Calculated properties

AFQMC run on rhombohedral COS in R3m finished: cohesive energy (E_coh) = 4.953 eV/atom
PBEsol run on Ir3Si4 in R-3m finished: average volume per atom = 15.1 Å3/atom